DFT results

We ran LDA + Landauer transport on Mn at the Σ19 symmetric tilt GB with boundary plane (116) and tilt axis [1-10] in bcc Mo (replacing Mo, 3.27 solute atoms per nm²) (remark: the same calculation in r2SCAN missed its lab check on pure metals' clean boundaries; what a magnetic solute adds depends strongly on the functional; the functionals differ on the solute's moment; may not be converged; the boundary changed form in its last relaxation; its magnetic state is unsure) and found that its specific resistance of the spin-up channel is 1.30 fΩ m² and its specific resistance for spin-down electrons is 1.30 fΩ m².

When cobalt at the gallium position (Co_Ga) in β-Ga2O3 [C2/m] (charge +1, spin 1/2, on the Ga site with 6 O at a mean 2.00 Å, about Cs symmetry, nucleus: Ga with 6 O at 1.92 to 2.13 Å, 3.09 Å from the atom with the most spin, mean of 2 alike) is calculated with PBEsol on HSE06 geometries, the nuclear quadrupole coupling constant (NQCC) of gallium-69 is 9.72 MHz and the net unpaired spin inside the atomic Voronoi polyhedron is 0.001 electrons.

We ran ωB97M-V//ωB97X-D3(BJ) on gaseous NbCl5(CO) (name: carbonylpentachloroniobium) and found that its Nb 4d contribution to the orbital occupied by the extra electron at the optimized anion geometry is 62 %, its Cl 3p contribution to the orbital occupied by the extra electron at the optimized anion geometry is 28 %, its share of the attached electron's orbital in the relaxed anion not accounted for by the isolated atoms' occupied shells is 6 % and its root-mean-square radius of the excess electron's orbital at the optimized anion geometry is 1.8 Å.

When Si-O bond cleavage in Si(OH)3-OH by H2F3⁻ in aqueous solution (3 additional explicit H₂O, etchant at 1 mol L⁻¹, associative reaction path) is calculated with PBE0-D3(BJ)/SMD//B3LYP-D4 (remark: this method missed its lab check), the complexation free energy at 25 °C (reactant complex minus separated reactants) is 9.1 kJ mol⁻¹, the activation free energy ΔG‡ from the isolated reactants to TS1 at 25 °C (H transfer with formation of the Si-F bond) is 54.4 kJ mol⁻¹, the ΔG of the adduct intermediate with respect to the separate reactants at 25 °C is 22.3 kJ mol⁻¹, the G(TS2) − G(separated reactants) for the Si–O bond-breaking step at 25 °C is 29.2 kJ mol⁻¹ and the Gibbs free energy of the product complex relative to the separated reactants at 25 °C is -12.8 kJ mol⁻¹.